Simulation summary

With LAK on r2SCAN geometries, we obtain for a Ga atom (bonded to 4 O at 1.81 to 1.95 Å) in amorphous Ga-Zn oxide (Ga:Zn = 1:1) (defect-free, quenched sample 2) (remark: such values missed their lab check; a learned potential made the glass; the sign means little, as η is near 1) a ⁷¹Ga quadrupolar coupling constant C_Q of -16.3 MHz.
With r2SCAN-D4//ωB97X-D3(BJ), we obtain for gaseous RhCl2Br⁺ (quartet, cation of: bromodichlororhodium) (remark: a ground state's spin is unsure) an Eel(doublet) − Eel(quartet) of 0.34 eV.